First-principles data

Q: What does HSE06 ΔSCF on r2SCAN+rVV10 geometries give for a surface Zn atom (bonded to 3 O, and to S of the adsorbate; 0.1 Å above the adsorbate-free surface's top heavy atom; Zn-O 1.96 to 2.09 Å, Zn-adsorbate S 2.34 Å) beside reacted H2S (split into SH (on Zn) and H (on O)) on bare wurtzite ZnO(10-10) (coverage 0.75 per nm²) (remark: its lab check passed, but had no case like this; its calibration, in a metal, may not carry over; other products may be lower)?
A: The Zn 2p3/2 binding energy (referenced to the vacuum level of the adsorbate-free surface, calibrated to one measured line) is 1026.97 eV.

Q: What does r2SCAN ΔSCF on r2SCAN+rVV10 geometries give for a Zn atom (bonded to 2 C, and to 2 Ni and Si of the surface) of intact adsorbed ZnEt2 on bare NiSi(010), in the setting Pnma, whose b is the shortest axis (coverage 0.44 per nm²) (remark: its lab check passed, but had no case like this; the thin slab distorts; the surface is metastable, as it has a lower form; its calibration, in a metal, may not carry over; at best metastable, as a reacted form is lower)?
A: The Zn 2p3/2 binding energy (referenced to the Fermi level, calibrated to one measured line) is 1021.40 eV.

Q: What does HSE06 ΔSCF on r2SCAN+rVV10 geometries give for a Zn atom (bonded to 2 O of the surface) of the adsorbed product of the step O-ZnCl* + H → O-Zn* + HCl (earlier: ZnCl2 binds at O-H and loses Cl as HCl) on α-cristobalite SiO2(101) with 4.9 single silanols per nm² (coverage 0.61 per nm²) (remark: its lab check passed, but had no case like this; its calibration, in a metal, may not carry over; the product may have lower forms; about the mean of a spin-split line)?
A: The Zn 2p3/2 binding energy (referenced to the vacuum level of the adsorbate-free surface, calibrated to one measured line) is 1028.75 eV.